Computed values

When BeZnSiGeAs4 in C2 is calculated with r²SCAN, the calculated energy band gap is 0.98 eV.

When monoclinic InGa5Se2S4 in Cm is calculated with MACE-MPA-0 (machine-learned potential) (remark: doubtful: it includes the strain energy of another functional's geometry), the formation energy per atom is -0.60 eV/atom.